Computed values

hexagonal NdCuAl [P-62m] | r2SCAN | ΔEf -0.40 eV per atom
monoclinic Ca2ZnSn2 [C2/m] | PBEsol | ΔEf -0.59 eV per atom
Ca2MgAu4Ga3 [P-4m2] | HSE06 (remark: doubtful: it includes the strain energy of another functional's geometry) | ΔEf -0.58 eV per atom
tetragonal La2Ni4GaSi3 [P-4m2] | PBEsol | ΔEf -0.78 eV per atom
HgInTeI [P3m1] | rVV10 | ΔEf -0.39 eV per atom
orthorhombic AgPAsN [I212121] | HSE06 (remark: doubtful: it includes the strain energy of another functional's geometry) | ΔEf 0.06 eV per atom
TaCu6Al5 [Cmmm] | HSE06 (remark: doubtful: it includes the strain energy of another functional's geometry) | ΔEf -0.12 eV per atom
Sc3ZrIr2Rh2 [P4mm] | optPBE-vdW (remark: doubtful: it includes the strain energy of another functional's geometry) | ΔEf -1.01 eV per atom
LuPo [P63/mmc] | HSE06 | ΔEf -0.90 eV per atom
rhombohedral SnSi8C [R3m] | r2SCAN | ΔEf 0.30 eV per atom
monoclinic SnCd4S3Se2 [C2/m] | r2SCAN | ΔEf -0.63 eV per atom
tetragonal BaRhIrSi2 [I-4m2] | PBEsol | ΔEf -0.86 eV per atom
tetragonal SrCoCuGa2 [P4/mmm] | PBEsol | ΔEf -0.18 eV per atom
rhombohedral Pb3GeSe4 [R-3m] | PET-MAD-S 1.6 (machine-learned potential) (remark: doubtful: it includes the strain energy of another functional's geometry) | ΔEf -0.39 eV per atom
tetragonal CoAu3 [I4/mmm] | LDA (remark: not the ground state) | ΔEf 0.23 eV per atom
tetragonal Sn2HfO4 [P42/mbc] | MACE-MPA-0 (machine-learned potential) | ΔEf -2.37 eV per atom